Within HSE06-D3(BJ)//r²SCAN+rVV10, the etch step (*O)Si(OH)3 + HCOOH(g) → *OH + Si(OCHO)(OH)3(g) (HCOOH breaking the last Si-O back bond; once the site has reacted with 2 H2O) on noncrystalline SiO2 surface with 4.1 OH per 100 Å² (initial d(Si-O) = 1.61, 1.61, 1.63, 1.65 Å at the reacting Si, 1.63 Å bond broken, cell area 1.45 nm²) (remark: one patch of a glass that a learned potential made; one site of one small amorphous model; the surface is metastable, as it has a lower form) is found to have a calculated initial thin-slab band gap including surface states of 7.34 eV, a highest occupied orbital energy of the initial slab on the absolute vacuum scale of -8.99 eV, a position of the slab's lowest empty level prior to reaction, with the vacuum level set to zero of -1.65 eV, a calculated transition-state bandgap of the thin slab with surface states of 6.47 eV, a calculated band gap E_g of the thin slab after reaction (surface states included, any gas-phase product removed) of 7.55 eV and a highest occupied eigenvalue of the reacted slab, referenced to the vacuum level, with no gas-phase products present of -8.96 eV.

The etch step (*Si)3Si(CH3) + HF(g) → (*Si)3SiF + CH4(g) (HF replacing CH3) on Si(111), with one CH3 on each top Si atom (1.15 nm² cell) was studied in r²SCAN+rVV10 (remark: its k-points omit Γ, so the gap may be too wide), where its calculated initial thin-slab band gap including surface states equals 1.38 eV, its calculated transition-state bandgap of the thin slab with surface states equals 1.36 eV and its calculated band gap E_g of the thin slab after reaction (surface states included, any gas-phase product removed) equals 1.37 eV.